Calculated properties

orthorhombic Sr₃GaO₂ (space group Pmmn)
functional: r²SCAN
formation energy per atom: -2.10 eV/atom

triclinic Hf₃TiN₅ (space group P1̄)
functional: r²SCAN
crystal density: 9.96 g cm⁻³
decomposition energy ΔEd (compound minus competing phases): 88 meV atom⁻¹
cohesive energy (E_coh): 7.10 eV/atom
N(EF): 0.24 per eV per atom

trigonal MgHfAl (space group P3)
functional: r²SCAN
net magnetic moment μ: 0.00 Bohr magnetons per atom

orthorhombic BaC₂ (space group Cmcm)
functional: r²SCAN
shear modulus: 37 GPa
Young's modulus (Y): 96 GPa

cubic V₇Ni (space group Pm3̄)
functional: r²SCAN
remark: the magnetic order is undecided
maximum on-site magnetic moment: 0.14 Bohr magnetons
saturation magnetisation μ_0M_s: 0.15 T
magnitude of the spin polarization at the Fermi level: 4 %
energy by which FM order is favored over the best competing order: 1 meV per magnetic atom

trigonal ScHf₂N (space group P3m1)
functional: r²SCAN
decomposition energy ΔEd (compound minus competing phases): 15 meV atom⁻¹
N(EF): 0.33 per eV per atom

tetragonal BeP₂O₆ (space group I4̄2d)
functional: r²SCAN
crystal density: 2.53 g cm⁻³
decomposition energy ΔEd (compound minus competing phases): -98 meV atom⁻¹
cohesive energy (E_coh): 5.55 eV/atom

pyrite-type OsTe₂, compare: structure
functional: DFT-LDA
DFT-LDA bandgap Eg: 0.00 eV

monoclinic LiFeAsO₄ (space group Pc)
functional: r2SCAN+U
crystal density: 3.58 g cm⁻³
decomposition energy ΔEd (compound minus competing phases): 46 meV atom⁻¹

orthorhombic LaCo₂Ni₃ (space group Pmma), double counting: fixed, bands: r2scan, kelvin: 600
functional: r2SCAN+DMFT at 600 K with a fixed double counting
proportion of states on the magnetic ions at the poorer edge of the DMFT band gap, defined as 0 if the gap is absent or set by a broad band: 0.00 %
DMFT average long-lived local moment per Co atom: 0.78 Bohr magnetons

rhombohedral Nb₄Mn₄Fe₉Os₃Ge₄(112̄0) slab (space group R3)
functional: r2SCAN+rVV10
surface formation energy: 2.41 J/m^2

orthorhombic VNi₃P₃ (space group Pmmn)
functional: r2SCAN+rVV10
crystal density: 6.27 g cm⁻³
decomposition energy ΔEd (compound minus competing phases): 103 meV atom⁻¹
cohesive energy (E_coh): 4.88 eV/atom
N(EF): 0.39 per eV per atom

MoMnC (space group Pna21)
functional: r²SCAN
shear modulus: 107 GPa
Young's modulus (Y): 269 GPa

hexagonal CuFeSc₂O₅ (space group P6̄m2)
functional: r2SCAN+U
calculated band-gap energy: 0.61 eV

hexagonal La₂MnCd₂P₄ (space group P6₃/mmc)
functional: r²SCAN
maximum on-site magnetic moment: 4.14 Bohr magnetons
saturation magnetisation μ_0M_s: 0.00 T
energy by which FM order is favored over the best competing order: -64 meV per magnetic atom

triclinic Cu₅NbO₄ (space group P1)
functional: r²SCAN
cell volume per atom: 12.8 Å³ per atom